Simulation summary

Compound, Space group, System, Method, Work function [eV]
SnRh2Y(100) surface, "I4/mmm, tetragonal", 4.5 Å film, HSE06 hybrid DFT, 3.47
Rh5Nb(100) surface, "Cmmm, orthorhombic", 3.8 Å film, HISS, 4.76
Y2NO(10-10) surface, "R-3m, rhombohedral", 9.8 Å film, GGA-PBEsol, 3.52
SrRuGa, P4/nmm, "(101) surface, 11.3 Å film", r2SCAN meta-GGA, 3.78